Simulation summary

Q: What does ωB97M-V/C-PCM//B3LYP-D4 with no outer waters and a literature proton hydration energy give for the acid dissociation [AuCl₂(H₂O)₂]⁺ ⇌ [AuCl₂(OH)(H₂O)] + H⁺ in water (remark: the same calculation in ωB97M-V/SMD missed its lab check)?
A: The −log₁₀ K_a (T = 25 °C) is -12.5.

Q: What does scalar-relativistic PBE0 give for a pair of neutral N and I atoms in vacuum (head-on approach along the lowest potential curve found, at the stated c.m. energy) (remark: not checked against measurements)?
A: The r_min(E = 1 eV) is 1.556 Å, the r_min(E = 3 eV) is 1.486 Å, the r_min(E = 10 eV) is 1.345 Å, the r_min(E = 30 eV) is 1.163 Å, the r_min(E = 100 eV) is 0.921 Å and the r_min(E = 300 eV) is 0.676 Å.

Task: estimate the r2SCAN + T-matrix and Boltzmann transport result for Fe on Ga's site in beta-Ga2O3 (C2/m) (octahedral Ga site, neutral, 5 unpaired electrons, 1e20 defects/cm³) (remark: this method missed its lab check; leaves out scattering by the defect's spin or reorientation; the change in the bonds probably reaches beyond the atoms calculated).
Answer: mode-averaged phonon-defect scattering rate at ν = 1.5 THz 0.056 ns⁻¹, mode-averaged phonon-defect scattering rate at ν = 2 THz 0.17 ns⁻¹, mode-averaged phonon-defect scattering rate at ν = 3 THz 0.61 ns⁻¹, mode-averaged phonon-defect scattering rate at ν = 4 THz 2.8 ns⁻¹ and mode-averaged phonon-defect scattering rate at ν = 6 THz 2.9 ns⁻¹

Task: estimate the transition-state theory with Eckart tunneling on PBE0-D3(BJ)//ωB97X-D3(BJ) result for the addition reaction OsO₄ + SiH₄ → OsH(O)₃(SiH₃O) in the gas phase (remark: not checked against measurements; may be far slower at low pressure).
Answer: log10 of the high-pressure-limit rate constant (cm³ molecule⁻¹ s⁻¹) at 100 °C -30.6, log10 of the high-pressure-limit rate constant (cm³ molecule⁻¹ s⁻¹) at 200 °C -26.7, log10 of the high-pressure-limit rate constant (cm³ molecule⁻¹ s⁻¹) at 300 °C -24.1 and log10 of the high-pressure-limit rate constant (cm³ molecule⁻¹ s⁻¹) at 400 °C -22.3

Q: What does r2SCAN+rVV10 give for one Hf atom on free-standing pristine monolayer 1H-MoTe2 (remark: this method missed its lab check; the top is a crossing of two electronic states)?
A: The saddle-point energy for permeation relative to the free atom is -1.75 eV and the transition-state energy of through-layer migration, bulk hafnium as reference is 4.94 eV.

Task: estimate the RPBE//r2SCAN+rVV10 result for the reaction SiH3* + H* → SiH2* + H2(g) (elimination from an adsorbed fragment; the group's H leaves with the other site's H) at the two atoms of one dimer (Ge-SiH3 and Ge-H) on otherwise H-saturated Ge(001)(2×1) (2.56 nm² supercell) (remark: not checked against measurements).
Answer: reaction energy to the separated products at the best site found 1.02 eV

Q: What does r2SCAN+rVV10 give for a freestanding HfO₂ membrane with (112) faces and 8 cation layers, derived from the tetragonal P42/nmc polymorph (indices referred to a 3.6 × 3.6 × 5.2 Å cell, 1 × (2 N substituting for 3 O) per 36 Å² surface cell on each side) (remark: not checked against measurements; the film left that phase as it relaxed, and what it became depends on the search)?
A: The mean nearest-neighbor cation–anion distance in cation layer 1 from the face with higher E_vac is 2.049 Å, the mean nearest-neighbor cation–anion distance in cation layer 2 from the face with higher E_vac is 2.137 Å, the mean nearest-neighbor cation–anion distance in cation layer 3 from the face with higher E_vac is 2.132 Å, the mean nearest-neighbor cation–anion distance in cation layer 4 from the face with higher E_vac is 2.104 Å, the mean nearest-neighbor cation–anion distance in cation layer 5 from the face with higher E_vac is 2.104 Å and the mean nearest-neighbor cation–anion distance in cation layer 6 from the face with higher E_vac is 2.132 Å.

Q: What does HSE06-D3(BJ)//r2SCAN+rVV10 give for the reaction O-H* + SiH(NMe2)3 → O-Si(NMe2)3* + H2 (first ligand exchange) on OH-functionalized amorphous SiO₂ (4.1 groups/nm²) (cell area 1.45 nm²) (remark: not checked against measurements; one patch of a glass that a learned potential made)?
A: The adsorption energy prior to reaction (negative values indicate binding) is -1.34 eV, the energy of reaction ΔE_r (reactants and products both separated) is -1.77 eV, the reaction energy from separated reactants to separated products at the most favorable site found is -2.04 eV and the net energy change for adsorption plus surface reaction, starting from separated reactants and excluding product desorption is -1.62 eV.

Task: estimate the optB88-vdW//rev-vdW-DF2 result for Mo(N(CH3)2)2 adsorbed on Mo/N-terminated β-Mo2N(001) (remark: the same calculation in rev-vdW-DF2 missed its lab check).
Answer: formation energy ΔE_f with respect to solid molybdenum and gaseous CH₄, NH₃ and H₂ 1.87 eV

Q: What does PBE0-D3(BJ)//ωB97X-D3(BJ) give for F atom elimination from BF₂(OH) upon gas-phase electron capture to leave the BF(OH)⁻ anion (remark: not checked against measurements)?
A: The thermochemical reaction threshold ΔE(0 K) is 6.45 eV.

Task: estimate the HSE06 on r2SCAN geometries result for a Zn atom (neighbours O at 1.91, 1.91 and 1.95 Å; H at 1.83 Å; nearest metal In at 3.00 Å; 1.83 Å from the defect) at an O vacancy holding one H (charge +1; as H on metal; the missing O was bonded to 2 In and 2 Zn; nearest metals Zn at 1.9 Å, In at 2.1 Å, In at 2.3 Å, Zn at 2.9 Å and Zn at 3.5 Å) in a-InZnO (In:Zn = 1:2) (remark: such values missed their lab check; a learned potential made the glass).
Answer: C_Q (e²qQ/h) of ⁶⁷Zn 27.9 MHz and η_Q 0.56

Task: estimate the r2SCAN-D4//ωB97X-D3(BJ) result for the polar dissociation of an isolated AlH₃(C₂H₄) molecule to AlH₂(C₂H₄)⁺ and H⁻ by electron impact (remark: not checked against measurements).
Answer: thermochemical reaction threshold ΔE(0 K) 8.96 eV

Task: estimate the DFT-HSE06 result for a vacancy of Al next to a vacancy of N in wurtzite AlN (P63mc) (charge -1, spin 1/2, about Cs symmetry, nucleus: Al with 4 N at 1.87 to 1.93 Å, 5.05 Å from the atom with the most spin, mean of 2 alike).
Answer: quadrupole coupling constant C_Q(²⁷Al) 5.24 MHz, quadrupolar asymmetry parameter η_Q 0.38, ∫(ρ↑ − ρ↓) dV over the atom's Voronoi cell 0.004 electrons, l = 0 projected spin population in the atom's PAW sphere 0.001 electrons, integrated p spin density inside the atomic PAW sphere 0.001 electrons and integrated d spin density inside the atomic PAW sphere 0.001 electrons

Task: estimate the r2SCAN+rVV10 result for an inhibitor layer of (dimethylamino)trimethylsilane (bound by SiMe3(NMe2) → SiC5H14N* + ½ H2) on bare W(110) (1.48 nm² cell) (remark: this method missed its lab check on layers' densities and losses).
Answer: reaction energy per newly adsorbed molecule as the surface density rises from 0 to 0.7 molecules/nm² -1.63 eV, reaction energy per newly adsorbed molecule as the surface density rises from 0.7 to 1.3 molecules/nm² -1.38 eV, reaction energy per newly adsorbed molecule as the surface density rises from 1.3 to 2 molecules/nm² -1.27 eV and reaction energy per newly adsorbed molecule as the surface density rises from 2 to 2.7 molecules/nm² -0.07 eV

Q: What does DFT-HSE06 give for yttrium- and gallium-doped Pca2_1 ZrO₂ with the two dopants on 3.12% and 3.12% of the cation sites respectively and 1.56% of the O sites vacant for charge compensation (fully relaxed, single Zr₃₀YGaO₆₃ SQS) (remark: not checked against measurements)?
A: The ⟨ε_∞⟩ is 4.61.

Task: estimate the scalar-relativistic r2SCAN result for a pair of neutral As and Bi atoms in vacuum (lowest state found, V(r)/(Z_1Z_2e²/4πε_0r)) (remark: not checked against measurements; lacks spin-orbit coupling, which matters here).
Answer: ratio of the interatomic potential to the unscreened nuclear Coulomb repulsion at 1.8 Å 0.000204, ratio of the interatomic potential to the unscreened nuclear Coulomb repulsion at 2 Å -2.98e-05 and ratio of the interatomic potential to the unscreened nuclear Coulomb repulsion at 2.2 Å -0.000138

Q: What does r2SCAN + T-matrix and Boltzmann transport give for W on C's site in 4H-SiC (P63mc) (4H polytype, hexagonal (h) C site, neutral, W relaxed off the site, like an interstitial beside a vacancy, 1e20 defects/cm³) (remark: this method missed its lab check)?
A: The mode-averaged phonon-defect scattering rate at ν = 2 THz is 5.0 ns⁻¹, the mode-averaged phonon-defect scattering rate at ν = 3 THz is 77 ns⁻¹, the mode-averaged phonon-defect scattering rate at ν = 4 THz is 770 ns⁻¹, the mode-averaged phonon-defect scattering rate at ν = 6 THz is 140 ns⁻¹, the mode-averaged phonon-defect scattering rate at ν = 8 THz is 200 ns⁻¹ and the mode-averaged phonon-defect scattering rate at ν = 12 THz is 180 ns⁻¹.

Task: estimate the transition-state theory with Eckart tunneling on PW6B95-D3(BJ)//ωB97X-D3(BJ) result for the gas-phase reaction Hf(CH3)2Cp2 + B(OH)(OSiH3)2 → Hf(OB(OSiH3)2)(CH3)2Cp + CpH (second reactant: a molecular model of boron's hydroxyl; surface modeled: silica) (remark: not checked against measurements; part of the path wasn't followed, so the barrier may be higher).
Answer: log10 of the high-pressure-limit rate constant (cm³ molecule⁻¹ s⁻¹) at 100 °C -28.2, log10 of the high-pressure-limit rate constant (cm³ molecule⁻¹ s⁻¹) at 200 °C -25.7, log10 of the high-pressure-limit rate constant (cm³ molecule⁻¹ s⁻¹) at 300 °C -24.1 and log10 of the high-pressure-limit rate constant (cm³ molecule⁻¹ s⁻¹) at 400 °C -22.9

Task: estimate the scalar-relativistic Hartree-Fock result for a pair of neutral K and Sb atoms in vacuum (energies in the center-of-mass system, classical scattering by the repulsive branch of the lowest state identified) (remark: not checked against measurements).
Answer: cross section for momentum transfer at an energy of 100 eV 4.92 Å², cross section for momentum transfer at an energy of 300 eV 2.85 Å², cross section for momentum transfer at an energy of 1000 eV 1.43 Å² and cross section for momentum transfer at an energy of 3000 eV 0.702 Å²

Task: estimate the DFT-PBEsol result for beta-YAl3 (R-3m) (r2SCAN structure).
Answer: ballistic conductance per unit area across the (0001) plane 0.404 ×10¹⁵ S/m², ballistic conductance per unit area across the (101̄0) plane 0.386 ×10¹⁵ S/m², ballistic conductance per unit area across the (112̄0) plane 0.391 ×10¹⁵ S/m² and ballistic conductance per unit area across the (101̄1) plane 0.392 ×10¹⁵ S/m²

Task: estimate the transition-state theory on r2SCAN+rVV10 result for the reaction [C5H14NSi]* + Hf(MeCp)2Me(OMe) → Me* + [C5H14NSi]Hf(MeCp)2(OMe)* (Hf(MeCp)2Me(OMe) = methoxo(methyl)bis(methylcyclopentadienyl)hafnium) at a full inhibitor layer of (dimethylamino)trimethylsilane (bound by SiMe3(NMe2) → SiC5H14N* + ½ H2; 1.9 per nm²) on bare Ru(0001) (1.57 nm² cell, gas at 10 Pa) (remark: not checked against measurements; from a constrained structure, not a true saddle; the product can fall back, so it assumes a further step that takes 1 s; with estimated vibrations).
Answer: log10(net TOF / s⁻¹) at 150 °C, without competing reactions -25.2, log10(net TOF / s⁻¹) at 250 °C, without competing reactions -21.3 and log10(net TOF / s⁻¹) at 350 °C, without competing reactions -19.6

Q: What does PBEsol ΔSCF on r2SCAN+rVV10 geometries give for an F atom (in F3Sn; bonded to Sn; accepting an H bond from O; one of 3 alike) of reacted SnF4 (split into F3HOSn (with OH from the slab, on O) and F (on Al)) on hydroxylated α-Al2O3(0001), with 15.3 bridging OH per nm² (coverage 0.73 per nm²) (remark: not checked against measurements; other products may be lower)?
A: The F 1s binding energy shift relative to F bonded to Sn in gas-phase SnF₄ is -3.57 eV.

Task: estimate the LC-ωPBE-D3(BJ)/SMD//B3LYP-D4 with no outer waters and a literature proton hydration energy result for the dissociation of aqueous [Ti(C₆H₄O₂)(OH)₂(H₂O)₂] into H⁺ and [Ti(C₆H₄O₂)(OH)₃(H₂O)]⁻ (ligand, in any protonation state: catecholate) (remark: the same calculation in ωB97M-V/SMD missed its lab check; the method's mean absolute error on like measurements is 4.1 log units).
Answer: −log₁₀ K_a (T = 25 °C) 5.8

Task: estimate the DFT-PBEsol result for the band of the rock of CH3 bonded to Si (mixed with the antisymmetric Si-C stretch of CH3 bonded to Si; the 2nd highest in wavenumber of 3 such; 2 modes per cell) at the reacting site after the step SiMe3Cl → SiMe3* + Cl* on bare Si(100), with buckled dimers (p(2×2)) (1.2 nm² cell) (remark: not checked against measurements; the product may have lower forms; rough, from few k-points).
Answer: in-plane IR intensity per cell (x + y) 8.9 km/mol